| Formula | Case | Method | Remark | CBM depth below vacuum [eV] |
|---|---|---|---|---|
| TiHfS₂Se₂ | 2D form, uniaxially strained by +1.5% along a shortest lattice vector, transverse dimensions unchanged | PBE | doubtful | 5.51 |
| Sc5SbSe9 | sheet | LAK | doubtful | 4.43 |